Simulation summary

* bare m-HfO2(-111) with adsorbed BH3, 0.76 intact molecules per nm²: HSE06-D3//r²SCAN+rVV10 (remark: not checked against measurements; counts from the monomer, though the vapour can be largely dimers) adsorption energy (negative if bound) -2.48 eV
* aniline adsorbed on α-cristobalite SiO2(101) with 2.4 OSiMe3 and 2.4 OH per nm², coverage 0.61 per nm², intact: CCSD(T)-corrected RPA+rSE//r²SCAN+rVV10 (remark: not checked against measurements; distant slab atoms move, so it may depend on the cell's size; one of several forms of this termination) adsorption energy (negative if bound) -0.81 eV
* hydroxylated α-Al2O3(1-102) with 4.1 terminal OH and 4.1 bridging OH per nm², with H2O adsorbed, 0.82 intact molecules per nm²: ωB97M-V//r²SCAN+rVV10 (remark: not checked against measurements) adsorption energy (negative if bound) -2.01 eV
* HNEt2 adsorbed on Si(100)-(2×1), with one Cl on each dimer atom, 0.85 intact molecules per nm²: rev-vdW-DF2//r²SCAN+rVV10 (remark: not checked against measurements) adsorption energy (negative if bound) -0.33 eV